Calculated properties

Calculations on rhombohedral KB2BiO6 [R-3, rhombohedral] with optB88-vdW (remark: doubtful) yield a hole mass (harmonic mean over directions) of 3.824 m_e.